When HfPtAg (P4/nmm, #129) is calculated with DFT-r2SCAN, the volume per atom is 17.9 Å3/atom.

We ran r²SCAN+rVV10 on C17H18O3 (P-1, #2) and found that its volume per atom is 8.7 Å3/atom.